Simulation summary

gas-phase dissociation SiCl(NMe2)⁻ → SiCl + NMe2⁻ by ωB97M-V//ωB97X-D3(BJ) (remark: not checked against measurements) => ΔE_diss(0 K) 3.75 eV
reaction CF2I⁺(g) → CF2(g) + I⁺(g) by ωB97M-V//ωB97X-D3(BJ) (remark: not checked against measurements) => ΔE_diss(0 K) 2.93 eV
gas-phase dissociation SnMe(OMe)⁺ → Sn(OMe)⁺ + CH3 by ωB97M-V//ωB97X-D3(BJ) (remark: not checked against measurements) => ΔE_diss(0 K) 0.81 eV
the gas-phase dissociation SeO(OH)2⁻ (in loosely held pieces) → Se(OH)2⁻ + O by ωB97M-V//ωB97X-D3(BJ) (remark: not checked against measurements) => ΔE_diss(0 K) 5.19 eV
gas-phase dissociation AsH(tBu)⁻ → As(tBu) + H⁻ by ωB97M-V//ωB97X-D3(BJ) (remark: not checked against measurements) => ΔE_diss(0 K) 3.25 eV
the gas-phase dissociation CoFCl⁻ → CoF⁻ + Cl by ωB97M-V//ωB97X-D3(BJ) (remark: not checked against measurements) => ΔE_diss(0 K) 5.15 eV
gas-phase dissociation InBr3(py)⁺ → InBr3 + pyridine⁺, py: pyridine by ωB97M-V//ωB97X-D3(BJ) (remark: not checked against measurements) => ΔE_diss(0 K) 1.42 eV
gas-phase dissociation Ir(OMe)2⁺ → Ir(OMe) + OCH3⁺ (rearranged) by ωB97M-V//ωB97X-D3(BJ) (remark: not checked against measurements) => ΔE_diss(0 K) 3.17 eV
gas-phase dissociation ZnEt(NEtMe)⁻ → ZnEt⁻ + NEtMe by ωB97M-V//ωB97X-D3(BJ) (remark: not checked against measurements; the ion is at best metastable) => ΔE_diss(0 K) 1.81 eV
gas-phase dissociation AlMe2F⁺ → AlMeF + CH3⁺ by ωB97M-V//ωB97X-D3(BJ) (remark: not checked against measurements) => ΔE_diss(0 K) 3.76 eV
the gas-phase dissociation SiHEt⁻ → SiH⁻ + C2H5 by ωB97M-V//ωB97X-D3(BJ) (remark: not checked against measurements) => ΔE_diss(0 K) 2.54 eV
Ni(OAc)⁻(g) → Ni⁻(g) + OAc(g) by ωB97M-V//ωB97X-D3(BJ) (remark: not checked against measurements; a ground state's spin is unsure) => ΔE_diss(0 K) 3.76 eV